DFT results

Crystal, Space group, System, Theory, Remark, Ionization energy [eV]
Na₂TiNi₂S₄(0 1 0), "C2/m, #12", 3.5 Å film, DFT (PBEsol), -, 4.62
ScMoO₄F(0 0 1), "C2/m, #12", 14.8 Å film, r2SCAN meta-GGA, -, 9.29
PbHfO₃(101̄1), "R3̄, #148", 13.9 Å film, BLYP, -, 4.98
ZnGaBi, F-43m, "(110) surface, 9.3 Å film", rev-vdW-DF2, -, 4.13
WVO₄(0 1 0), "Pbcn, #60", 11.0 Å film, r2SCAN meta-GGA, not the ground state, 5.07
Sb₂SSeTe, -, two-dimensional crystal, DFT-LDA, -, 5.28
Al₆PAs₅(1 0 0), "C2, #5", 17.9 Å film, DFT-LDA, -, 5.56
InGa₄P₅(112̄0), "R3m, #160", 3.9 Å film, r2SCAN meta-GGA, -, 5.77
GeAs₂, -, "neutral missing germanium atom (VGe) (site 2 of 2) in a sheet, 48-atom cell", DFT (PBEsol), -, 5.00
Ga₄NP₂As(112̄0), "P3m1, #156", 9.3 Å film, DFT-LDA, "doubtful: the cells may differ in a second way, such as a distortion that only some of them made, so their differences needn't come from the stated change", 5.12
Tl₂ZrBr₆, -, "(001) thin film, about 12 Å thick (on the ordered crystal's own axes)", TM, -, 6.53
CaMgGe(0 0 1), "Pnma, #62", 16.6 Å film, WC, -, 2.54
GaBNP, P3m1, "(11-20) surface, 9.5 Å film", MS0, -, 5.27
ZrSnS₃Se, "Cm, #8", "two-dimensional crystal, 1 layer", r2SCAN+rVV10, doubtful: the smearing may have much effect on the result, 6.64
Zn₂SiO₄(1 0 0), "I4̄2m, #121", 4.7 Å film, HSE06 hybrid DFT, -, 8.78
RbZnP(112̄0), "P6₃/mmc, #194", 4.1 Å film, r2SCAN meta-GGA, -, 3.07